{"formula": "bare wurtzite ZnO(10-10)", "case": "N atom (in C6H14N; bonded to 2 C, and to 2 Zn of the surface) of the adsorbed product of the step SiH3* → SiH2* + H* (earlier: SiH3(NiPr2) dissociates at its bond to NiPr2), coverage 0.75 per nm²", "xc": "PBEsol ΔSCF on r2SCAN+rVV10 geometries", "remark": "its lab check passed, but had no case like this; the product may have lower forms", "core-level N 1s binding energy (from the vacuum level of the adsorbate-free surface, calibrated to one measured line) [eV]": 402.84}
{"formula": "C", "sg": "Fd-3m", "case": "V(C)-Si(C) associate, charge -1, spin 1/2, about C2h symmetry, nucleus: C with 4 C at 1.53 to 1.55 Å, 2.47 Å from the atom with the most spin, mean of 4 alike", "xc": "HSE06", "isotropic ¹³C hyperfine coupling a [MHz]": 6.28, "axial ¹³C hyperfine coupling b (A∥ = a + 2b) [MHz]": 2.00, "net spin on the atom (in its Voronoi cell) [electrons]": 0.013, "net s spin on the atom (in its PAW sphere) [electrons]": 0.001, "net p spin on the atom (in its PAW sphere) [electrons]": 0.009}
{"formula": "α-BeO", "case": "V(O), net spin 1 μB at charge -1 and 0 μB at charge -2", "xc": "r2SCAN", "remark": "one charge is never the lowest (negative U); such barriers missed their lab check, and real ones can be far lower", "classical capture barrier from the configuration-coordinate curves (electron capture at charge -1) [eV]": 0.29, "Marcus capture barrier (electron capture at charge -1) [eV]": 0.12}
{"formula": "bare α-Al2O3(0001)", "case": "C atom (in C6H16NSi; bonded to 3 H and C; one of 4 alike) of the adsorbed product of the step SiH3* → SiH2* + H* (earlier: SiH3(NiPr2) dissociates at its bond to NiPr2), coverage 0.73 per nm²", "xc": "HSE06 ΔSCF on r2SCAN+rVV10 geometries", "remark": "not checked against measurements; the product may have lower forms", "core-level C 1s binding-energy shift (relative to C bonded to 3 H and C in gaseous SiH3(NiPr2)) [eV]": -1.20}
{"formula": "MgO", "case": "Na(Mg)-B(Mg) associate, charge -1, spin 1/2, about Cs symmetry, nucleus: O with 1 B at 1.52 Å, 4 Mg at 2.08 to 2.44 Å and 1 Na at 2.19 Å, 1.52 Å from the atom with the most spin, mean of 2 alike", "xc": "PBEsol on HSE06 geometries", "isotropic ¹⁷O hyperfine coupling a [MHz]": -69.0, "axial ¹⁷O hyperfine coupling b (A∥ = a + 2b) [MHz]": -4.39, "quadrupole coupling eQVzz/h of ¹⁷O [MHz]": -4.80, "net spin on the atom (in its Voronoi cell) [electrons]": 0.037}
{"formula": "Ru(acac)3-based thermal ALD of ruthenium on ruthenium (10-11) with Al(CH3)3 as the reactant gas", "case": "doses: 10 Pa for 2 s then 100 Pa for 10 s, with 5 s purges, acac: acetylacetonate", "xc": "a mean-field microkinetic model on rev-vdW-DF2 (worse than guessing on published processes)", "remark": "this model missed its lab check; the precursor already loosens a ligand as it lands; the model has no sink for the precursor's carbon, so any that stays limits growth; no growth of Ru, with solid Al2O3 favoured; that may be false, as this functional puts deposition too far uphill", "net Ru growth per cycle (100 °C) [atoms/nm²]": 0.00}
{"formula": "a 3-atom Ti cluster on monolayer MoSe2", "case": "lowest heaped or upright form", "xc": "r2SCAN+rVV10", "shortest Ti-Ti distance within the cluster [Å]": 2.23, "shortest distance to a surface Se atom [Å]": 2.38, "net Bader charge on the cluster [e]": 1.66, "net Hirshfeld spin moment on the cluster [μB]": 3.2, "adhesion energy against the free cluster frozen in this shape (positive if bound) [eV]": 3.01}
{"formula": "HfO2 on InGaZn4O7 (both amorphous)", "case": "Hf atom (bonded to 6 O at 2.02 to 2.35 Å and 1 F at 2.17 Å; bonded to the added F; 2.9 Å into the amorphous HfO2 from the interface) at an O vacancy with added F (charge +1; 1.8 Å into the amorphous HfO2 from the interface) in a stack", "xc": "HSE06", "remark": "one small model of the interface", "intrinsic-atomic-orbital (IAO) charge of Hf (ground state) [e]": 1.55}